O(2×2)/Ru(0001) surface with hcp-site O at 1/4 ML coverage, C atom (bonded to 3 H and N; C-N 1.45 Å; one of 2 alike) of intact adsorbed SiMe2(NMe2)2, adsorbed at a surface density of 0.99 × 10¹⁴ per cm²; RPBE ΔSCF on r2SCAN+rVV10 geometries (remark: its lab check passed, but had no case like this; the hole is probably overscreened in this small cell); C 1s core-level binding energy relative to E<sub>F</sub> (calibrated against one experimental peak) 285.67 eV